Crystal & Symmetry & System & Functional & Result \\
\hline
C$_{2}$H$_{3}$AgClN & P2$_{1}$/m, No. 11 & - & rVV10 & lowest Γ-point phonon frequency excluding acoustic modes (imaginary reported as negative) 23.81 cm⁻¹ \\
Al$_{3}$GaSi$_{2}$O$_{10}$ & Pnn2, No. 34 & - & r2SCAN & lowest Γ-point phonon frequency excluding acoustic modes (imaginary reported as negative) 109.5 cm⁻¹; mean clamped-ion dielectric constant 2.755; directionally averaged long-wavelength refractive index 1.660 \\
InAl$_{2}$P$_{2}$Sb & I$\bar{4}$m2, No. 119 & - & PBEsol & lowest Γ-point phonon frequency excluding acoustic modes (imaginary reported as negative) 66.11 cm⁻¹ \\
SrInZn2Ga & Imm2 & - & PBEsol & lowest Γ-point phonon frequency excluding acoustic modes (imaginary reported as negative) 73.58 cm⁻¹; electron-phonon coupling parameter 0.401; electron mean free path λ (300 K) 9.957 nm \\
AlB$_{4}$N$_{5}$ & I$\bar{4}$m2, No. 119 & biaxial ε$_{∥}$ = -0.75%, (001) plane & r2SCAN & lowest Γ-point phonon frequency excluding acoustic modes (imaginary reported as negative) 254.7 cm⁻¹; mean clamped-ion dielectric constant 4.529; directionally averaged long-wavelength refractive index 2.128; n$_{e}$ − n$_{o}$ 0.015 \\
intermetallic SrMg$_{2}$Pb$_{2}$ & I4/mmm, No. 139 & - & HISS & lowest Γ-point phonon frequency excluding acoustic modes (imaginary reported as negative) 40.11 cm⁻¹ \\
intermetallic LaScNi$_{2}$Sn$_{2}$ & P$\bar{3}$m1, No. 164 & - & HISS & lowest Γ-point phonon frequency excluding acoustic modes (imaginary reported as negative) 94.48 cm⁻¹ \\
CdHg3ZnS5 & Imm2 & at 2 GPa & r2SCAN & lowest Γ-point phonon frequency excluding acoustic modes (imaginary reported as negative) 10.34 cm⁻¹ \\